With PBEsol, we obtain for Fe3NiP10Se2 (P-1) a magnetization M of 0.00 μB/atom.